{"formula": "aluminium arsenide", "case": "oxygen–silicon defect pair (O_As–Si_Al), in its lowest form at each charge", "xc": "r²SCAN", "remark": "not checked against measurements", "relaxation volume for q = +1, E_F at the VBM [Å^3]": -23.5, "relaxation volume in charge state +1 with the Fermi level at the conduction band minimum [Å^3]": -26.7, "sensitivity of the defect formation energy to biaxial tensile strain in the (001) plane, charge state +1, electron chemical potential at the VBM [meV/%]": 117, "dE_f/dε for uniaxial stress ∥ [110] (ε > 0 in tension, q = +1, E_F = E_VBM, min. over orientations) [meV/%]": -2, "upper limit over orientations of the formation energy vs. tensile strain slope, uniaxial stress along [110], charge +1, Fermi energy at the valence band edge [meV/%]": 117}
{"formula": "adsorbate-free cubic-phase TaN(100) with structural distortion", "case": "W atom (bonded to 6 C) of intact adsorbed W(CO)6, coverage 0.65 per nm²", "xc": "r²SCAN ΔSCF on r²SCAN+rVV10 geometries", "remark": "its lab check passed, but had no case like this; the thin slab distorts; the surface is metastable, as it has a lower form; a lower magnetic state wasn't used; the slab is probably too thin, so it may be 0.4 eV off; its calibration, in a metal, may not carry over; less sure for a transition metal in a compound", "binding energy of the W 4f7/2 photoemission line (zero at the Fermi level, calibrated using one measured line) [eV]": 31.51}
{"formula": "aqueous cleavage of the Si-Si bond of SiF-Si under the dimer of a nine-atom cage cut from Si(100) and capped with H (a cluster model of silicon) by water", "case": "3 further explicit waters, in pure water, an alternative to the lowest path found, associative path", "xc": "LC-ωPBE-D3(BJ)/SMD//B3LYP-D4", "remark": "this method missed its lab check; rough, as a constrained structure stands in for a saddle", "activation free energy at 25 °C (largest rise from the reactants or any earlier minimum) [kJ mol⁻¹]": 102.6}
{"formula": "bare monoclinic ZrO2(-111)", "case": "C atom (in C2H6N; bonded to 3 H and N; C-N 1.43 Å) of the adsorbed product of the step Hf(NMe2)3* → Hf(NMe2)2* + NMe2* (earlier: Hf(NMe2)4 dissociates at its bond to NMe2), coverage 0.75 per nm²", "xc": "HSE06 ΔSCF on r²SCAN+rVV10 geometries", "remark": "its lab check passed, but had no case like this; the product may have lower forms", "BE(C 1s) relative to E_vac of the surface prior to adsorption (single-line experimental calibration) [eV]": 291.14}